Simulation summary

[RPBE] atomic Br adsorbed on Ru(0001), with a full layer of H in fcc hollows, coverage 0.99 per nm² (remark: a bond of the surface opens): shortest Br-Ru bond length between adsorbate and surface = 2.67 angstrom